{"compound": "zinc-blende gallium phosphide", "space_group": "F-43m, cubic", "system": "Au incorporated on the Ga sublattice (Au_Ga), ground-state configuration in each charge state", "method": "DD-r²SCAN", "remark": "not checked against measurements", "charge-state -2 relaxation volume, Fermi level pinned to the valence band edge [Å³]": 3.4, "relaxation volume in charge state -2 with the Fermi level at the conduction band minimum [Å³]": 9.1, "∂E^f/∂ε_biax, (001) plane, tensile ε > 0, q = -2, EF = VBM [meV/%]": -22, "formation energy change per unit tensile strain under [110] uniaxial stress, q = -2, EF at the valence band maximum [meV/%]": -11}
{"compound": "wurtzite ZnO(10-10) fluorinated to 11.9 F/nm²", "system": "C atom (bonded to H, N and C; one of 2 alike) of intact adsorbed pyridine, surface coverage 0.75 nm⁻²", "method": "r²SCAN+rVV10", "remark": "the surface is metastable, as it has a lower form; a bond of the surface opens", "bond distance R(C–H) [angstrom]": 1.08, "bond distance R(C–N) [angstrom]": 1.34, "bond length d(C-C) [angstrom]": 1.38, "vertical position with respect to the top non-H surface atom prior to adsorption [angstrom]": 1.5}
{"compound": "4H-silicon carbide", "system": "Cl–vacancy complex (Cl_C–V_Si), at the h site of C and the k site of Si, spin moment 2 μB in charge state +1 and 1 μB in charge state 0", "method": "HSE06 hybrid DFT", "remark": "the spin is unsure; such energies were too low in their lab check", "vertical optical emission energy, conduction band to defect, charge +1 before capture [eV]": 1.32, "vertical defect-to-conduction-band transition energy, initial charge 0 [eV]": 1.97, "vertical transition energy for radiative hole capture, initial charge state 0 [eV]": 1.17, "Franck-Condon photoionization energy for hole release from charge +1 [eV]": 1.82}
{"compound": "the reaction 5 Ti(CH3)2Cp2(g) + 13 Si2H6(g) → Ti5Si3(s) + 10 cyclo[CH(SiH3)CHCHCHCH](g) + 5 C2H4(g) + 3 H2(g) + 13 SiH4(g)", "method": "ωB97M-V with measured sublimation enthalpies and rev-vdW-DF2's formation energy of the solid", "remark": "this method missed its lab check", "heat of reaction at 298 K (ΔH) [eV]": 2.09}
{"compound": "wurtzite AlN", "space_group": "P63mc", "system": "Hf on Al's site next to Hf on Al's site, charge 0, spin 1, about Cs symmetry, nucleus: Al with 4 N at 1.80 to 1.90 Å, 3.28 Å from the atom with the most spin", "method": "PBEsol on HSE06 geometries", "remark": "the ground state is unsure; the isotropic part lacks core polarization", "isotropic component of the aluminum-27 hyperfine interaction [MHz]": 37.2, "²⁷Al dipolar hyperfine coupling b (A∥ = a_iso + 2b) [MHz]": 1.93}
{"compound": "KNbO3 (perovskite)", "system": "film orientation: (111), biaxial strain: 0%, space group: Cm, No. 8", "method": "r²SCAN+rVV10", "remark": "not checked against measurements; functionals give different space groups", "strain energy referenced to the fully relaxed, stress-free cell [meV per formula unit]": 0.1, "mean in-plane stress (positive for tension) [GPa]": -0.1}
{"compound": "amorphous Ta4N with one added Pt atom", "system": "atom relaxed after insertion at the largest voids, unweighted mean over sites", "method": "RPBE on r²SCAN geometries", "remark": "the same calculation in r2SCAN missed its lab check; a learned potential made the glass; single hops understate the barrier to diffusion", "migration barrier of the lowest-energy single hop, relative to its starting site [eV]": 2.46, "solution energy at the easiest hop's saddle against bulk Pt [eV]": 0.86}
{"compound": "entrance-channel complex of the gas-phase MoI4 + CH3OH → MoH(CH3O)I4 oxidative addition", "system": "triplet multiplicity", "method": "PBE0-D3(BJ)//ωB97X-D3(BJ)", "remark": "not checked against measurements", "ΔH_298 with respect to the isolated reactants [kJ/mol]": -54.8}
{"compound": "reaction TaH2(NH3)Cp2* → TaH2(NH2)Cp2* + H* on N-terminated ε-TaN(10-11)", "method": "harmonic transition-state theory on r²SCAN+rVV10//rev-vdW-DF2", "remark": "the same calculation in rev-vdW-DF2 missed its lab check on barriers; an adsorbate's ring lies on the surface, and has nearly left its metal; the saddle is mainly another motion than the bond's breaking", "log₁₀ of the forward rate constant kf (s⁻¹) at 200 °C": -1.1, "log₁₀ of the forward rate constant kf (s⁻¹) at 300 °C": 1.5, "log₁₀ of the forward rate constant kf (s⁻¹) at 400 °C": 3.5}
{"compound": "hydroxylated (110) face of rutile SnO2 with 4.7 terminal OH and 4.7 bridging OH per nm²", "system": "reaction O-Sn(tBu)(NMe2)2* + H2O → O-Sn(tBu)(NMe2)(OH)* + HNMe2 (co-reactant's ligand exchange; following O-H* + Sn(tBu)(NMe2)3 → O-Sn(tBu)(NMe2)2* + HNMe2; the grafted Sn is bonded to one O of the surface), periodic surface cell, 1.29 nm²", "method": "RPBE//r²SCAN+rVV10", "remark": "r2SCAN+rVV10 missed its lab check on barriers; a lower path may exist; other bonds change too; sensitive to the slab's thickness", "reverse reaction barrier relative to the adsorbed product state [eV]": 0.62, "overall activation energy, largest rise from any state to a later one, with desorption included [eV]": 0.57}
{"compound": "beta-silicon nitride", "space_group": "P63/m, hexagonal", "system": "Tc incorporated on the Si sublattice (Tc_Si), charge +2, spin 1/2, about Cs symmetry, nucleus: Si with 4 N at 1.71 to 1.78 Å, 3.05 Å from the atom with the most spin", "method": "PBEsol on HSE06 geometries", "atomic spin population (Voronoi partitioning) [electrons]": 0.011}
{"compound": "p(2×2) asymmetric-dimer phase of clean Si0.5Ge0.5(100)", "system": "surface Si atom (bonded to Si and 2 Ge, and to N of the adsorbate; 0.4 Å below the adsorbate-free surface's top heavy atom) beside intact adsorbed SiMe3(NMe2), surface coverage 0.82 nm⁻²", "method": "r²SCAN on r²SCAN+rVV10 geometries", "remark": "one random arrangement of the alloy", "Bader atomic charge q(Si) in the electronic ground state [e]": 0.47, "final-state Bader charge of Si, including the core-hole charge [e]": -0.22}
{"compound": "hexagonal boron nitride", "system": "Mg–N complex (Mg_B–N_B), at the measured lattice, charge 0, spin 1/2, about C1 symmetry, nucleus: N with 1 N at 1.39 Å and 2 B at 1.45 to 1.47 Å, 1.39 Å from the atom with the most spin", "method": "DD-PBE0 on HSE06 geometries", "a_iso(¹⁴N) [MHz]": 2.42, "¹⁴N anisotropic hyperfine constant b (A∥ = a + 2b) [MHz]": 4.08, "¹⁴N quadrupole coupling constant e²qQ/h [MHz]": 5.04, "atomic spin population (Voronoi partitioning) [electrons]": 0.064}
{"compound": "V2AlC", "space_group": "P63/mmc", "system": "Ta migration by the vacancy mechanism, on Al's site, paired with a vacancy of Al", "method": "optB86b-vdW on r²SCAN geometries", "remark": "not checked against measurements; activation energies built on it missed their lab check", "barrier to migration parallel to the (001) plane [eV]": 1.18, "peak energy of the highest impurity–vacancy exchange step, measured from the most strongly bound impurity–vacancy pair [eV]": 1.18}
{"compound": "gallium on the hafnium site near the interface of a-HfO2 on a-InGaZn4O7", "system": "at a depth of 2.1 Å in amorphous HfO2 from interface 2, 8-fold coordinated by O", "method": "HSE06 hybrid DFT", "remark": "one site in one model; involves a charge at which the stack's own anions bond to each other; this method missed its lab check", "Fermi level above the amorphous InGaZn4O7 VBM at which charge states +2 and +1 have equal formation energy [eV]": 1.14, "CTL (+2/+1) depth below the a-InGaZn4O7 CBM [eV]": 1.34, "Fermi level above the amorphous HfO2 VBM at which charge states +2 and +1 have equal formation energy [eV]": 1.10, "CTL (+2/+1) depth below the a-HfO2 CBM [eV]": 4.46, "Fermi level above the amorphous InGaZn4O7 VBM at which charge states +1 and -1 have equal formation energy [eV]": 1.87, "CTL (+1/-1) depth below the a-InGaZn4O7 CBM [eV]": 0.60}
{"compound": "Sn3/Ir(111)", "system": "most stable configuration found, no reaction with the surface", "method": "r²SCAN+rVV10", "remark": "this method missed its lab check", "average adatom–adatom binding energy per atom of the cluster, isolated-adatom reference (positive = attractive) [eV]": 0.05, "energy cost of splitting off one atom as an isolated adatom [eV]": 0.07, "Eb/n relative to isolated gas-phase atoms (positive = bound) [eV]": 5.01}
{"compound": "Si3N4 on the polar faces of Al0.25Ga0.75N", "system": "N atom (bonded to 2 Si at 1.62 to 1.69 Å with an angle of 117°; 2.4 Å from the defect's centre; 3.9 Å into the amorphous Si3N4 from the interface at the N face (000-1) of Al0.25Ga0.75N) at interstitial H (charge -1; 5.4 Å into the amorphous Si3N4 from the interface at the N face (000-1) of Al0.25Ga0.75N) in a stack", "method": "HSE06 ΔSCF", "remark": "atoms' shifts narrowly missed their lab check; one small model of the interface; includes a wider rearrangement of the stack", "XPS binding-energy shift of N 1s from the same atom's defect-free value [eV]": -2.26}
{"compound": "m-hafnium oxide", "system": "Lu–Zr complex (Lu_Hf–Zr_Hf), charge +1, spin 1, about C1 symmetry, nucleus: O with 2 Hf at 2.11 to 2.27 Å and 1 Lu at 2.25 Å, with the most spin", "method": "HSE06 hybrid DFT", "isotropic part of the ¹⁷O hyperfine tensor [MHz]": -23.3, "anisotropic part b of the ¹⁷O hyperfine interaction (A∥ = a_iso + 2b) [MHz]": -59.1, "quadrupolar coupling constant χ of oxygen-17 [MHz]": -14.0, "EFG asymmetry parameter η": 0.04, "atomic spin population (Voronoi partitioning) [electrons]": 0.805, "site-projected net spin of s character (PAW sphere) [electrons]": 0.012}
{"compound": "hydroxylated α-Al2O3(0001), with 15.3 bridging OH per nm²", "system": "band of the symmetric C-H stretch of CH3 bonded to C (2 modes per cell) at the reacting site after the step Ru(dmbd)(CO)3 → Ru(dmbd)(CO)2* + CO (dmbd = 2,3-dimethylbutadiene), 1.4 nm² cell", "method": "r²SCAN+rVV10", "remark": "not checked against measurements; the product may have lower forms", "surface-normal component of the infrared intensity per cell [km/mol]": 31}
{"compound": "amorphous ternary oxide containing gallium and zinc in a mole ratio of 1 to 2", "system": "Ga atom (bonded to 4 O at 1.81 to 1.87 Å), defect-free, melt-quenched sample 7", "method": "HSE06 on r²SCAN geometries", "remark": "such values missed their lab check; a learned potential made the glass", "gallium-71 quadrupolar coupling C_Q [MHz]": 11.8}
{"compound": "bare Pt(111) substrate", "system": "ordered monolayer of the amine C12H27N (R-NH2 → RNH2*, R = dodecyl), 1-molecule cell, 5 molecules/nm²", "method": "rev-vdW-DF2", "tail gauche bond count [per cell]": 0, "average number of bonds to the surface [per molecule]": 1, "molecule–substrate bond length d(N–Pt) [angstrom]": 2.16}
{"compound": "amorphous ternary oxide containing indium and zinc in a mole ratio of 1 to 2", "system": "In atom (neighbours O at 2.09, 2.17, 2.17, 2.17 and 2.39 Å; H at 1.92 Å; nearest metal Zn at 2.86 Å; 1.92 Å from the defect) at interstitial H (charge -1; as H on metal; nearest metals In at 1.9 Å, In at 2.0 Å, Zn at 2.8 Å, In at 2.9 Å and Zn at 3.1 Å)", "method": "LAK on r²SCAN geometries", "remark": "such values missed their lab check, which had only other elements; a learned potential made the glass; usually not the lowest form at this charge; the sign means little, as η is near 1", "indium-115 quadrupolar coupling C_Q [MHz]": -181, "EFG asymmetry parameter η": 0.90}
{"compound": "CsCl-type IrAl(110) / one sheet of graphene / CsCl-type IrAl(110) junction", "system": "stack given bottom to top, 4:10:4 coincidence cells, strain up to 1.4%, sequential in-plane rotations 6° then 6° of the close-packed rows relative to the layer below, sheet referenced to its zigzag rows", "method": "LAK + Landauer transport", "remark": "the same calculation in r2SCAN missed its lab check on sharp joins of pure metals; an idealized interface", "RA product [fΩ m²]": 149, "mean electron reflection probability [%]": 97.6, "Landauer conductance per unit area [×10¹⁵ S/m²]": 0.006548}
{"compound": "gaseous AlH(OH2)", "system": "name: aquahydridoaluminium", "method": "G0W0@ωB97X-D3(BJ)//ωB97X-D3(BJ)", "remark": "a structure keeps a stray imaginary mode", "ionization energy of occupied level 1, counted from the highest, degenerate levels grouped [eV]": 7.1}